Simulation summary

FeSeO [P21/c], biaxially strained by -2.4% in the (100) plane / DFT (PBEsol) / volume 11.2 Å³ per atom
Zn5Ru6P [Immm] / PET-OMat-S (machine-learned potential) (remark: without LO-TO splitting) / highest zone-center phonon 333 cm⁻¹
Al4In2As5Sb [P3m1], biaxially strained by -0.5% in the (0001) plane / DFT (PBEsol) / hole mass (harmonic mean over directions) 0.208 m_e / energy relative to the unstrained cell 0.560 meV/atom / mean in-plane stress, positive in tension -0.688 GPa
Al2PtTi [P4/mmm] / M06-SX / density of states within about 0.2 eV of the Fermi level 0.236 states/eV per atom / mean Fermi velocity 6.773 10⁵ m/s
PbRhHf [Pnma], same cell size and shape as HfRhGe / DFT (r2SCAN) / bulk modulus 296 GPa
ZnAu2SiSe4 [Pmn21] / DFT (PBEsol) / electron effective mass 0.24 electron masses
copper monosulfide [C2/c] / WC / density of states within about 0.4 eV of the Fermi level 0.379 states/eV per atom
Ga2Zn2N2SO [Pm] / PBE0-1/3 / calculated smallest direct gap 2.860 eV
PtCo2Ti3Si3 [Cm], uniaxial strain ∥ [001]: +3% / CHGNet 0.3.0 (machine-learned potential) / volume 15.2 Å³ per atom
AlHg2AuSe4 [I-42m] / DFT (PBEsol) / volume 26.4 Å³ per atom
WTa3O8 [I4/mmm] / hybrid DFT (HSE06) / calculated band gap 0.00 eV
RuTa2 [C2/m], uniaxial strain ∥ [100]: +2.4% / DFT (r2SCAN) / longest distance from Ru to its first shell of neighbours 3.372 Å / mean transverse strain -0.738 %
Nb3Ru5Ni4 [Pmmm], -1% biaxial strain in the (100) plane / PET-MAD-S 1.6 (machine-learned potential) / energy relative to the unstrained cell 2.825 meV/atom / mean in-plane stress, positive in tension -3.431 GPa
AgCd2GaSe4 [Pm] / hybrid DFT (HSE06) (remark: doubtful: it includes the strain energy of another functional's geometry) / formation energy -0.59 eV per atom
Co2La2Mg [Cmmm], uniaxial strain ∥ [001]: +1.2% / DFT (PBEsol) / volume 22.9 Å³ per atom
GaTi2Si [P63/mmc] / PET-OMAD-S (machine-learned potential) / elastic constant C44 88.76 GPa / Poisson's ratio (Hill average) 0.402
CoLaGe [P4/nmm] / DFT (PBEsol) / magnetic moment 0.12 μB per atom
V2Ti3N4 [C2/m], P = 16 GPa / GFN1-xTB (tight binding) / volume 8.3 Å³ per atom
Bi3Ga3Au4 [P3m1] / PET-OMAD-S (machine-learned potential) / volume 22.9 Å³ per atom
Ir8ReMn [P4/m], FM configuration / BLYP / magnetic moment 0.29 μB per atom
CoOsCaC2 [I-4m2] / r2SCAN+rVV10 / density of states within about 0.2 eV of the Fermi level 0.427 states/eV per atom
N2Te3O [Cc] / rev-vdW-DF2 / density of states within about 0.4 eV of the Fermi level 0.200 states/eV per atom
BiVCl6 [R-3], -2% uniaxial strain along [0001] / SevenNet-0 (machine-learned potential) / volume 26.9 Å³ per atom
Pd2ZrMg [Cmmm] / mBEEF / density of states within about 0.2 eV of the Fermi level 0.615 states/eV per atom